r²SCAN+D3(BJ)-ATM predicts that a nanosheet of Mo2S3Te in C2/m, #12 (3 layers) has a m_h* (harmonic average over directions) of 0.861 m₀.

PBEsol gives substitutional nitrogen on the carbon site (N_C) (site 6 of 6) in Ge3Si5C6 in P1, #1 (1 in 12) (remark: doubtful) a substitutional energy of -0.4 eV.

r²SCAN+SOC gives HfPt3Pd4(010) in Immm, #71 (9.9 Å film) a DOS within ~0.2 eV of E_F of 0.789 states/eV per atom.

AM05 predicts that a neutral P vacancy in ThP2S6 in P42/m (36-atom cell, from the pure elements) (remark: doubtful: it includes the strain energy of another functional's geometry) has a defect formation enthalpy ΔH_f of 3.3 eV.

PBEsol gives Mg2RhSi(10-10) in P63/mmc, #194 (7.2 Å film) a DOS within ~0.2 eV of E_F of 0.507 states/eV per atom.

RPA@r²SCAN predicts that Sn2SiTeSe2S in Cm, #8 (remark: doubtful: the cell and its end members may not have kept one structure) has a ΔE_mix vs. Cm Sn2SiSe3S and Cm Sn2SiTe3S of -14.72 meV/atom.

r2SCAN gives Nb2WSe6 in C2/m, #12 a DOS within ~0.4 eV of E_F of 0.316 states/eV per atom.

r2SCAN predicts that a neutral vacant zinc site (Va_Zn) (next to 2 Rh and 8 Zn) in LaRhZn11 in P-1, #2 (26-atom cell, from the pure elements) has a defect formation enthalpy ΔH_f of 1.4 eV.

rVV10 gives a nanosheet of BiRhBr6 in C2, #5 (1 layer) an effective mass of electrons of 2.50 m₀.

CAM-B3LYP predicts that Cu2Al2S3Te in C2 has a calculated largest eigenvalue gap in the neighborhood of the Fermi level of 5.411 eV and a calculated ε(lowest unoccupied) − ε(highest occupied) of 5.411 eV.

r2SCAN predicts that the (100) surface of CaLa2Ni2 in Cmmm (6.2 Å film) has a DOS within ~0.2 eV of E_F of 0.970 states/eV per atom.

PBEsol gives substitutional iron on the titanium site (Fe_Ti) (site 1 of 2) in barium titanate (BaTiO3) in C2221, #20 (1 in 6) a substitutional energy of 6.2 eV.

PBEsol predicts that substitutional bismuth on the titanium site (Bi_Ti) (site 5 of 6) in Magnéli phase Ti6O11 (1 in 12) has a DOS within ~0.4 eV of E_F of 0.540 states/eV per atom, a near-E_F spin polarization of 7.37 %, a total spin magnetic moment of the cell of 0.660 μB and a highest spin magnetic moment among all atomic sites of 0.093 μB.

HSE06 gives substitutional carbon on the nitrogen site (C_N) (site 2 of 6) in HfZrTi4N6 in P3m1, #156 (1 in 24) a DOS within ~0.4 eV of E_F of 0.305 states/eV per atom.

optB88-vdW gives CuAs7PS7Br in P21/c, #14 (remark: doubtful: it includes the strain energy of another functional's geometry) a heat of formation of -0.3 eV/atom.

N12 gives Pb substituting for Cu in NaCuMnSe2 in Cm (1 in 6) a total spin magnetic moment of the cell of 1 μB and a highest spin magnetic moment among all atomic sites of 4.005 μB.